DFT results

formula & theory & remark & hopping barrier on the upper terrace [eV] & hopping barrier along the step's foot [eV] & barrier for descending the step by a hop, from its upper edge [eV] & Ehrlich-Schwoebel barrier by a hop (descent saddle less terrace saddle) [eV] & barrier for descending the step by exchange, from its upper edge [eV] & Ehrlich-Schwoebel barrier by exchange (descent saddle less terrace saddle) [eV] \\
\hline
single Ru adatom at a close-packed step on vicinal Ag(100) & RPBE & the same calculation in r2SCAN+rVV10 missed its lab check on barriers; the adatom is metastable, as it's lower once it enters or rearranges the surface & 0.736 & 0.436 & 0.967 & 0.234 & 0.207 & -0.526 \\